| formula | symmetry | functional | result |
|---|---|---|---|
| TiTaWMo | F-43m, no. 216 | DFT (r2SCAN) | Fermi-level DOS including spin-orbit effects 1.18 per eV per atom |
| NbVIrPt | Pmmm, no. 47 | DFT (r2SCAN) | Fermi-level DOS including spin-orbit effects 0.58 per eV per atom; E_coh (SOC) 6.26 eV per atom |
| Nb3Rh2Pt | P4/mmm, no. 123 | DFT (r2SCAN) | Fermi-level DOS including spin-orbit effects 0.79 per eV per atom; E_coh (SOC) 6.32 eV per atom |
| Ca3Au7Ge4 | Imm2, no. 44 | DFT (r2SCAN) | Fermi-level DOS including spin-orbit effects 0.35 per eV per atom |
| NaAc3S4 | Pm-3m, no. 221 | r2SCAN+rVV10 | Fermi-level DOS including spin-orbit effects 0.25 per eV per atom |
| Zr4CoNiSb2 | Pm, no. 6 | DFT (r2SCAN) | Fermi-level DOS including spin-orbit effects 0.52 per eV per atom |
| Ca6Pt2Ag | Immm | DFT (r2SCAN) | Fermi-level DOS including spin-orbit effects 0.56 per eV per atom |
| MgPdPtAu | Pmmm, no. 47 | DFT (r2SCAN) | Fermi-level DOS including spin-orbit effects 0.54 per eV per atom |
| CaBi2Cu2O4Te2 | I4/mmm | r2SCAN+rVV10 | Fermi-level DOS including spin-orbit effects 0.26 per eV per atom |
| NaYbMnS3 | P21/m, no. 11 | DFT (r2SCAN) | Fermi-level DOS including spin-orbit effects 0.88 per eV per atom |
| Hf2Zn3In3 | Pmmm, no. 47 | DFT (r2SCAN) | Fermi-level DOS including spin-orbit effects 0.27 per eV per atom |
| Sr2AgAu3Sn4 | P-4m2, no. 115 | DFT (r2SCAN) | Fermi-level DOS including spin-orbit effects 0.36 per eV per atom |